{"compound": "Sc4PdNi2Zn(10-10) slab", "space_group": "R-3m, #166", "system": "slab thickness = 5.2 Å", "method": "HSE06", "mean density of states in a window of roughly ±0.2 eV centred on EF [states/eV per atom]": 0.638}
{"compound": "AgSnCrSe3(010) slab", "space_group": "Cmcm, #63", "system": "slab thickness = 14.4 Å", "method": "PBEsol", "mean density of states in a window of roughly ±0.2 eV centred on EF [states/eV per atom]": 0.215, "degree of spin polarisation around EF [%]": 92.21, "largest atomic spin magnetic moment [Bohr magnetons]": 2.901}
{"compound": "Pd8CuIn2", "system": "(100) film, ≈13-Å-thick layer with the outermost In substituted by Sn, indices in the ordered crystal's lattice basis", "method": "SG4", "remark": "doubtful", "mean density of states in a window of roughly ±0.2 eV centred on EF [states/eV per atom]": 0.590}
{"compound": "Ac2Cu2O5(001) slab", "space_group": "C2/m, #12", "system": "slab thickness = 9.8 Å", "method": "r2SCAN", "mean density of states in a window of roughly ±0.2 eV centred on EF [states/eV per atom]": 0.205}
{"compound": "Ge9C(11-20) slab", "space_group": "R3m, #160", "system": "slab thickness = 5.8 Å", "method": "r2SCAN", "mean density of states in a window of roughly ±0.2 eV centred on EF [states/eV per atom]": 0.233}
{"compound": "La3Ag2Zn", "space_group": "P4/mmm", "method": "TASK", "mean density of states in a window of roughly ±0.2 eV centred on EF [states/eV per atom]": 0.594}
{"compound": "Ba6Mg2In(100) slab", "space_group": "Fmmm, #69", "system": "slab thickness = 9.1 Å", "method": "SG4", "mean density of states in a window of roughly ±0.2 eV centred on EF [states/eV per atom]": 1.118}
{"compound": "TaRh5Ga4", "space_group": "P4/mmm", "method": "PBEsol", "mean density of states in a window of roughly ±0.2 eV centred on EF [states/eV per atom]": 0.346, "Hill shear modulus [GPa]": 89.57, "Young's modulus (Voigt–Reuss–Hill average) [GPa]": 237.2, "elastic tensor component C11 [GPa]": 346.7, "elastic tensor component C12 [GPa]": 150.3, "elastic tensor component C13 [GPa]": 177.4}
{"compound": "Y3Sc2", "system": "(001) film, about 8 Å thick ({11-21} on the underlying hexagonal axes), with La for the outermost Sc", "method": "r2SCAN", "mean density of states in a window of roughly ±0.2 eV centred on EF [states/eV per atom]": 1.624}
{"compound": "URhIn(10-10) slab", "space_group": "P-62m, #189", "system": "slab thickness = 12.3 Å", "method": "PBEsol", "mean density of states in a window of roughly ±0.2 eV centred on EF [states/eV per atom]": 2.167, "degree of spin polarisation around EF [%]": 61.11, "largest atomic spin magnetic moment [Bohr magnetons]": 1.956}
{"compound": "TiAl5(100) slab", "space_group": "C2/m, #12", "system": "slab thickness = 11.7 Å", "method": "vdW-DF-cx", "mean density of states in a window of roughly ±0.2 eV centred on EF [states/eV per atom]": 0.727}
{"compound": "Ti5Ru3(110) slab", "space_group": "P4/mmm, #123", "system": "slab thickness = 4.3 Å", "method": "r2SCAN+SOC", "mean density of states in a window of roughly ±0.2 eV centred on EF [states/eV per atom]": 1.215}
{"compound": "NiCuAl(001) slab", "space_group": "Cmcm, #63", "system": "slab thickness = 3.8 Å", "method": "r2SCAN", "remark": "doubtful", "mean density of states in a window of roughly ±0.2 eV centred on EF [states/eV per atom]": 0.530}
{"compound": "RhPdZnGa(110) slab", "space_group": "P4mm, #99", "system": "slab thickness = 12.9 Å", "method": "TASK", "mean density of states in a window of roughly ±0.2 eV centred on EF [states/eV per atom]": 0.260}
{"compound": "L12 Pt3Ag(311) slab", "system": "slab thickness = 4.8 Å", "method": "PBEsol", "mean density of states in a window of roughly ±0.2 eV centred on EF [states/eV per atom]": 1.079}
{"compound": "iridium", "method": "HSE06", "mean density of states in a window of roughly ±0.2 eV centred on EF [states/eV per atom]": 0.721, "mean Fermi speed [10⁵ m/s]": 9.563}
{"compound": "Co2Pd2Ni5(100) slab", "space_group": "C2/m, #12", "system": "slab thickness = 20.5 Å", "method": "PBEsol", "mean density of states in a window of roughly ±0.2 eV centred on EF [states/eV per atom]": 1.287, "degree of spin polarisation around EF [%]": -75.98, "largest atomic spin magnetic moment [Bohr magnetons]": 2.092}
{"compound": "Fr2BiF6", "system": "(10-11) film, ≈8-Å-thick layer with the outermost F substituted by Cl, indices in the ordered crystal's lattice basis", "method": "r2SCAN", "mean density of states in a window of roughly ±0.2 eV centred on EF [states/eV per atom]": 0.244}
{"compound": "AlB2-type TaB2", "space_group": "P6/mmm", "system": "(11-20) surface, 9.3 Å film", "method": "r2SCAN", "mean density of states in a window of roughly ±0.2 eV centred on EF [states/eV per atom]": 0.287}
{"compound": "TaRuRhGe", "space_group": "I-4m2, #119", "method": "HSE12s+SOC", "mean density of states in a window of roughly ±0.2 eV centred on EF [states/eV per atom]": 0.101}
{"compound": "CaV2Ga4(101) slab", "space_group": "I4/mmm, #139", "system": "slab thickness = 4.0 Å", "method": "r2SCAN", "mean density of states in a window of roughly ±0.2 eV centred on EF [states/eV per atom]": 0.878}
{"compound": "MnPdGa2(110) slab", "space_group": "P4/mmm, #123", "system": "slab thickness = 5.9 Å", "method": "HSE12s", "mean density of states in a window of roughly ±0.2 eV centred on EF [states/eV per atom]": 0.324, "degree of spin polarisation around EF [%]": -28.28, "largest atomic spin magnetic moment [Bohr magnetons]": 4.365}
{"compound": "Y2RuNi(110) slab", "space_group": "P4/mmm, #123", "system": "slab thickness = 4.7 Å", "method": "PBEsol", "remark": "doubtful", "mean density of states in a window of roughly ±0.2 eV centred on EF [states/eV per atom]": 0.792}
{"compound": "Ba2LaAg6", "system": "(10-10) film, thickness ≈ 7 Å, indexed as {11-20} in the underlying hexagonal cell, Cd substituted for the outermost Ag", "method": "LDA", "remark": "doubtful", "mean density of states in a window of roughly ±0.2 eV centred on EF [states/eV per atom]": 0.940}